Simulation summary

(11-20)-oriented BaTa2O6 surface (P-31m, #162), 8.0 Å film by HSE06 -> theoretical E_g 5.5 eV [experiment: bulk BaTa2O6 (orthorhombic): band gap 4.1 eV]
MgTi2Ni3 (P4/mmm, #123) by r²SCAN -> theoretical E_g 0.0 eV
Ti3InAl2 (P4/mmm, #123) by GGA-PBEsol -> theoretical E_g 0.0 eV
TiW5AlCu (Pmm2, #25) by optB88-vdW -> theoretical E_g 0.0 eV
(110)-oriented Mg4Sc5Ni surface (P4/mmm, #123), 9.0 Å film by r²SCAN+rVV10 -> theoretical E_g 0.0 eV
(010)-oriented Au4ZnGe surface (Fddd, #70), 6.7 Å film by HSE06 -> theoretical E_g 0.0 eV
Al2Se5 (C2/m, #12), two-dimensional (2D) nanosheet, 2 layers by HSE06+D3 -> theoretical E_g 2.3 eV
(110)-oriented MgPtPdAl surface (F-43m, #216), 4.4 Å film by HSE06 -> theoretical E_g 0.0 eV